Calculated properties

compound & symmetry & case & functional & remark & result \\
\hline
Al₂Co₃ & P4/mmm & - & DFT (PBEsol) & - & volume 11.1 Å³/atom \\
CoRh6Au & P4/mmm & - & DFT (r2SCAN) & not the ground state & energy of formation 0.11 eV/atom \\
Ni₆Hf₄CdMg₃ & Pm & - & rVV10 & doubtful: the average over energy may be far from the value at the Fermi level itself, and can even change the other way & density of states within about 0.4 eV of the Fermi level 0.720 states/eV per atom \\
Ru₃CrLa₂P₄ & P4̄m2 & - & DFT (r2SCAN) & - & spin polarisation near the Fermi level -2.40 %; largest spin moment on one atom 3.300 μB \\
CoV₅ & Cmmm & (001) biaxial strain, ε = +1.5% & DFT (PBEsol) & - & density of states within about 0.2 eV of the Fermi level 0.931 states/eV per atom; energy relative to the unstrained cell 4.166 meV/atom; mean in-plane stress, positive in tension 3.641 GPa \\
Bi5As4Te & Immm & - & PET-OMat-S (machine-learned potential) & - & volume 28.7 Å³/atom \\
ReKF₆ & Fm3̄m & - & SevenNet-0 (machine-learned potential) & - & elastic constant C11 29.17 GPa; elastic constant C12 10.66 GPa; elastic constant C44 0.26 GPa \\
MnC18N5H16O4 & P-1 & +1.5% uniaxial strain along [001] & r2SCAN+rVV10 & - & largest spin moment on one atom 3.349 μB \\